According to WC, the (100) surface of theta-Al2O3 in C2/m (11.6 Å film) has an E_vac − E_CBM of 2.8 eV. As measured, Al2O3 (amorphous) has an electron affinity of 3 eV.
At the DFT-HSE06 level, a (010)-oriented surface of In2GaAs2Sb in Imm2, orthorhombic (13.1 Å thin film) shows an E_vac − E_CBM of 3.9 eV.
At the DFT-r2SCAN level, a (001)-oriented surface of NaBiF6 (sodium hexafluorobismuthate) in Fm-3m, cubic (13.0 Å thin film) shows an E_vac − E_CBM of 6.8 eV.
At the PBEsol+D3 level, a (110)-oriented surface of orthorhombic tridymite (silicon dioxide) in C2221, orthorhombic (13.2 Å thin film) shows an E_vac − E_CBM of 4.5 eV. Measurements on SiO2 (amorphous) find an electron affinity of 0.9 eV (298 K).
According to HSE06@PBE, a (101)-oriented surface of CdIn2Se4 (cadmium indium selenide) in I-42m, tetragonal (10.6 Å thin film) has an E_vac − E_CBM of 4.6 eV.
At the DFT-PBEsol level, a (110)-oriented surface of cubic gallium(III) nitride (11.3 Å thin film) shows an E_vac − E_CBM of 4.3 eV. In the lab, GaN (P63mc) shows an electron affinity of 4.06 eV (approximate).
According to DFT-PBEsol, the (100) surface of InGaAlSb3 in Imm2 (11.1 Å film) has an E_vac − E_CBM of 4.1 eV.
At the DFT-r2SCAN level, a (11-20)-oriented surface of In2NSb in R3m, rhombohedral (3.9 Å thin film) shows an E_vac − E_CBM of 3.9 eV.
At the HSE06@PBE level, a (100)-oriented surface of Ga2AlP3 in I-4m2, tetragonal (5.8 Å thin film) shows an E_vac − E_CBM of 4.9 eV.
At the DFT-r2SCAN level, a sheet of H2P2ZrO6 in P-3m1 (2 layers) shows an E_vac − E_CBM of 2.0 eV.
According to DFT-HSE06, a (11-20)-oriented surface of ordered AlP0.5As0.25Sb0.25 in R3m, rhombohedral (8.1 Å thin film) has an E_vac − E_CBM of 4.0 eV.
According to DFT-r2SCAN, an ultrathin sheet of HfTeS has an E_vac − E_CBM of 4.8 eV.
At the DFT-r2SCAN level, an ultrathin sheet of MoSTe in R3m, rhombohedral (1-layer) (remark: doubtful) shows an E_vac − E_CBM of 5.0 eV.
At the PBE0@PBE level, a (010)-oriented surface of LaTaO4 (lanthanum orthotantalate) in P2/c, monoclinic (11.3 Å thin film) shows an E_vac − E_CBM of 1.5 eV.
According to DFT-PBE, a (11-20)-oriented surface of ordered Ga0.5Al0.5N in P3m1, trigonal (6.3 Å thin film) has an E_vac − E_CBM of 3.7 eV.
According to PBE0@PBE, an ultrathin sheet of BiSbTe3 in R3m, rhombohedral (3 ML) (remark: doubtful) has an E_vac − E_CBM of 4.0 eV.
According to DFT-PBE, a (11-20)-oriented surface of ordered GaAs0.4Sb0.6 in R3m, rhombohedral (4.3 Å thin film) has an E_vac − E_CBM of 3.9 eV.
At the SCAN level, a (10-10)-oriented surface of wurtzite aluminium antimonide (7.5 Å thin film) shows an E_vac − E_CBM of 3.8 eV. In experiments on AlSb (zincblende, F-43m), the electron affinity is 3.65 eV.
According to DFT-PBEsol, a (110)-oriented surface of ordered Sc0.5In0.25Ga0.25N in P4/mmm, tetragonal (9.0 Å thin film) has an E_vac − E_CBM of 3.8 eV.
At the HSEsol level, an ultrathin sheet of AuI (gold monoiodide) in P42/ncm, tetragonal (1-layer) shows an E_vac − E_CBM of 3.0 eV.
According to DFT-PBEsol, a (11-20)-oriented surface of ScZn2Te3H in P-6m2, hexagonal (9.7 Å thin film) has an E_vac − E_CBM of 4.3 eV.
At the HSE06@PBE level, a (110)-oriented surface of Si (elemental silicon) in C2/m, monoclinic (H-terminated 6.5 Å slab) shows an E_vac − E_CBM of 2.8 eV.
At the DFT-r2SCAN level, an ultrathin sheet of GeO (germanium(II) oxide) shows an E_vac − E_CBM of 2.9 eV.
According to r2SCAN+rVV10, an ultrathin sheet of Sb2Ge3O9 in P63/m, hexagonal (1-layer) has an E_vac − E_CBM of 2.0 eV.